Calculated properties

1. guanajuatite (Bi₂Se₃), (001) surface plane, 22.9 Å film: PBE+D4 ionization energy 5.39 eV